amorphous In-Ga mixed oxide with a molar In-to-Ga ratio of 2:1, Ga atom (bonded to 4 O; to 5 O without the defect; 2.46 Å from the defect) at an O vacancy holding one H (charge +1; as H on metal; the missing O was bonded to 1 In and 2 Ga; nearest metals Ga at 1.9 Å, Ga at 2.5 Å, In at 2.6 Å, In at 2.9 Å and Ga at 3.6 Å); r2SCAN meta-GGA (remark: not checked against measurements; a learned potential made the glass; without the cell's charged background, about 0.2 eV higher per unit of positive charge; with the core hole its sign may differ); initial-state Ga 1s binding energy relative to the average for gallium in the defect-free film 0.12 eV; initial-state gallium 1s core-electron binding energy minus that of the same atom without the defect 0.14 eV
vitreous LaAlO₃, one N2 molecule, at one cell's bottleneck, in a ring of 5 Al and 5 O atoms, centred 1.68 Å from the nearest atom of the undisturbed glass, closest contact N to O 2.39 Å, at the transition state; r2SCAN+rVV10 (remark: a learned potential made the glass; bonds of the glass change); highest harmonic vibrational wavenumber of the guest in the rigid glass 2370 cm⁻¹; 2nd largest harmonic wavenumber of the guest species with the host immobilized 360 cm⁻¹; ω_harm of the guest (3rd highest mode, fixed host) 320 cm⁻¹; 4th highest harmonic vibrational wavenumber of the guest in the rigid glass 280 cm⁻¹; 5th highest harmonic vibrational wavenumber of the guest in the rigid glass 230 cm⁻¹
Cl on O's site in amorphous In-Ga oxide (In:Ga = 1:1), charge +1, as a chloride ion, with Cl bonded to In at 2.50 Å, Ga at 2.50 Å, Ga at 2.53 Å, In at 2.82 Å; r2SCAN meta-GGA (remark: a learned potential made the glass); highest harmonic wavenumber of the defect with the host atoms frozen 300 cm⁻¹; Bader charge of that Cl -0.65 e
amorphous Ga-Zn mixed oxide with a molar Ga-to-Zn ratio of 1:1, hydroxyl's O at interstitial H (charge +1); r2SCAN with a full core hole (remark: such values missed their lab check; a learned potential made the glass; some sites include a lasting rearrangement of the glass); maximum signed shift among 32 sites of the O K-edge NEXAFS onset from that of the same atom in the defect-free cell 2.58 eV; 1σ dispersion of the change in onset position of the oxygen K absorption edge over 32 sites 0.39 eV; per-atom defect-induced shift of the O K-edge onset, averaged over the 6 O sites coordinated by 2 Ga 1.80 eV; O K-edge XANES onset energy shift with respect to the same atom in the defect-free host, averaged over the 12 sites where the absorber is bonded to 1 Ga and 1 Zn 1.62 eV; O K-edge XANES onset energy shift with respect to the same atom in the defect-free host, averaged over the 9 sites where the absorber is bonded to 1 Ga and 2 Zn 1.66 eV; per-atom defect-induced shift of the O K-edge onset, averaged over the 5 O sites coordinated by 3 Zn 1.86 eV
amorphous In-Ga mixed oxide with a molar In-to-Ga ratio of 1:2, Ga atom (bonded to 4 O; 1.79 Å from the defect) at an O vacancy (charge +2; the missing O was bonded to 1 In and 3 Ga; nearest metals Ga at 1.8 Å, Ga at 2.3 Å, In at 2.8 Å, Ga at 3.2 Å and Ga at 3.5 Å); r2SCAN meta-GGA (remark: such values missed their lab check; a learned potential made the glass); quadrupole interaction constant C_Q of the ⁷¹Ga nucleus 17.0 MHz; electric-field-gradient (EFG) asymmetry η 0.62
F on N's site with added H near the interface of Al2O3 on GaN(0001), 6.2 Å into the GaN from interface 1, the Ga face, (0001), of GaN against Al2O3; TASK (remark: one site in one model; a metastable level in HSE06; its depth differs with its charge; the same calculation in HSE06 missed its lab check); +3/+2 trap level above the GaN valence band edge 2.33 eV
amorphous Ga-Zn mixed oxide with a molar Ga-to-Zn ratio of 1:2, O atom (neighbours Ga at 1.82 Å (which has 4 O), Ga at 1.89 Å (4 O), Ga at 1.91 Å (4 O); 2.5 Å from the defect) at an O vacancy (charge +2; the missing O was bonded to 2 Ga and 2 Zn; nearest metals Zn at 2.1 Å, Ga at 2.2 Å, Ga at 2.5 Å, Zn at 2.6 Å and Zn at 3.1 Å); LAK on r2SCAN geometries (remark: such values missed their lab check; a learned potential made the glass; includes a lasting rearrangement of the glass); ¹⁷O quadrupole coupling constant (C_Q) 5.98 MHz; electric-field-gradient (EFG) asymmetry η 0.28
gaseous Fe(OH), name: hydroxoiron; binary-encounter-Bethe (BEB) theory on G0W0 levels//ωB97X-D3(BJ) (remark: not checked against measurements; a ground state's spin is unsure); total electron-impact ionization cross section at 50 eV 5.83 Å²; total electron-impact ionization cross section at 70 eV 6.20 Å²; total electron-impact ionization cross section at 100 eV 6.23 Å²; total electron-impact ionization cross section at 200 eV 5.39 Å²; total electron-impact ionization cross section at 500 eV 3.51 Å²; total electron-impact ionization cross section at 1000 eV 2.23 Å²
amorphous Ru₈₀P₂₀ with one Ru atom replaced by In, mean over sites; PBEsol on r2SCAN geometries (remark: not checked against measurements; a learned potential made the glass; sites were chosen for an easy hop of the host's atom); binding energy to a neighboring Ru vacancy (positive = attractive) 0.55 eV
amorphous In-Zn mixed oxide with a molar In-to-Zn ratio of 1:2, In atom (bonded to 5 O; 2.45 Å from the defect) at an O vacancy (charge +2; the missing O was bonded to 3 In and 1 Zn; nearest metals In at 2.2 Å, Zn at 2.2 Å, In at 2.5 Å, In at 2.5 Å and Zn at 3.2 Å); LAK on r2SCAN geometries (remark: such values missed their lab check, which had only other elements; a learned potential made the glass; includes a lasting rearrangement of the glass; the sign means little, as η is near 1); C_Q (e²qQ/h) of ¹¹⁵In 254 MHz
the reaction Co(iPr-amd)* + H* → Co* + HiPr-amd* on Co/Si-terminated CoSi2(110), HiPr-amd: N,N'-diisopropylacetamidine, iPr-amd: N,N'-diisopropylacetamidinate; harmonic transition-state theory on rev-vdW-DF2 (remark: this method missed its lab check on barriers); log10 of the forward rate constant in s⁻¹ at 200 °C, per site at unit coverages 3.3; log10 of the forward rate constant in s⁻¹ at 300 °C, per site at unit coverages 5.1; log10 of the forward rate constant in s⁻¹ at 400 °C, per site at unit coverages 6.4; log₁₀(k_−1/s⁻¹), reverse step, per site with θ = 1 for each reacting adsorbate, T = 300 °C 4.7
Mo(110)/a-Al₂O₃/Mo(110) stack with 6.2 extra O atoms per nm², O atom (bonded to 2 Al at 1.81 to 1.84 Å and 1 Mo at 2.16 Å; 2.7 Å from the defect's centre; 1.9 Å into the amorphous Al2O3 from the electrode's outer plane) at interstitial O (1.1 Å outside the electrode's outer plane) in a stack; PBEsol ΔSCF on r2SCAN geometries (remark: atoms' shifts narrowly missed their lab check; one small model of the interface; the stack has a lower, rebuilt form; the oxide's binding energies are probably too high); O 1s core-electron binding energy (CEBE) from the Fermi level, with one-line calibration to experiment 530.63 eV
the reaction Al(Me-amd)Cl2* → AlCl2* + Me-amd* on Al/Cu-terminated θ-CuAl2(101), Me-amd: N,N'-dimethylacetamidinate; optB88-vdW//rev-vdW-DF2 (remark: the same calculation in rev-vdW-DF2 missed its lab check; the top lies below the separated reactants or products); energy barrier for the surface reaction from the adsorbed initial state 0.29 eV; E_TS − E(gas-phase reactant) -1.33 eV
TiN(001)/amorphous ZrO₂/TiN(001) with an excess of 5.2 O atoms nm⁻², added O atom (bonded to 5 Ti at 2.00 to 2.31 Å; in the electrode's outer plane) at O on N's site (in the electrode's outer plane) in a stack; LAK ΔSCF on r2SCAN geometries (remark: atoms' shifts narrowly missed their lab check; one small model of the interface; the oxide's binding energies are probably too high); O 1s core-electron binding energy (CEBE) from the Fermi level, with one-line calibration to experiment 530.45 eV
O₆Pb₂TiZr (R3m), iron in an interstitial position (Feᵢ), with the pure elements as reservoirs; HSE06 hybrid DFT (remark: a lower state may be missing; a hybrid suits this metal reservoir poorly; not checked against measurements); E_form (E_F at midgap) 0.53 eV; favored charge state for the Fermi level at the gap center 2 e; defect formation energy at the valence band maximum (q = +5) -6.56 eV; defect formation energy at the valence band maximum (q = +4) -6.32 eV; defect formation energy at the valence band maximum (q = +3) -5.19 eV; defect formation energy at the valence band maximum (q = +2) -3.39 eV
NH2 adsorbed on Ru(0001) precovered with 6.9 Cl per nm², 1.02 nm² cell; r2SCAN+rVV10//rev-vdW-DF2 (remark: the same calculation in rev-vdW-DF2 missed its lab check on clean surfaces); formation energy with NH₃(g) and H₂(g) as reference states -0.17 eV; adsorption energy relative to that on the clean surface (positive = destabilized) 0.64 eV